Calculated properties

Compound; Case; Method; Remark; Result
amorphous InGaO_x (In/Ga = 2/1); "In atom (bonded to 6 O; 3.76 Å from the defect) at an O vacancy with one H 2.6 Å away (charge -1; as H on metal; the missing O was bonded to 3 In and 1 Ga; the metals nearest to the vacant site are In at 1.7 Å, Ga at 2.2 Å, In at 2.2 Å, Ga at 2.5 Å and Ga at 3.5 Å)"; DFT (r2SCAN); "such values missed their lab check, which had only other elements; a learned potential made the glass; metals trap two of the electrons, and in HSE06 such forms are almost never as stable as charge +1"; "¹¹⁵In quadrupolar coupling constant C_Q 64 MHz; EFG tensor asymmetry 0.71"
non-crystalline In–Ga–Zn oxide with [In]:[Ga]:[Zn] = 3:2:1; In atom (bonded to 5 O at 2.08 to 2.23 Å), pristine, quenched model 5; LAK on r2SCAN geometries; "such values missed their lab check, which had only other elements; a learned potential made the glass; the sign means little, as η is near 1"; ¹¹⁵In quadrupolar coupling constant C_Q 221 MHz
amorphous In-Ga oxide (In:Ga = 3:1); "In atom (bonded to 6 O; 3.63 Å from the defect) at interstitial H (charge -1; as H on metal; nearest metals In at 1.7 Å, In at 2.1 Å, In at 2.9 Å, Ga at 3.0 Å and In at 3.6 Å)"; DFT (r2SCAN); "such values missed their lab check, which had only other elements; a learned potential made the glass; usually not the lowest form at this charge; includes a lasting rearrangement of the glass"; "¹¹⁵In quadrupolar coupling constant C_Q 159 MHz; EFG tensor asymmetry 0.60"
amorphous InZnO_x (In/Zn = 2/1); "In atom (bonded to 6 O; 3.76 Å from the defect) at interstitial H (charge +1; as a hydroxyl; nearest metals In at 2.6 Å, Zn at 2.6 Å, In at 2.7 Å, In at 2.7 Å and In at 3.0 Å)"; HSE06 on r2SCAN geometries; "such values missed their lab check, which had only other elements; a learned potential made the glass; includes a lasting rearrangement of the glass"; ¹¹⁵In quadrupolar coupling constant C_Q -210 MHz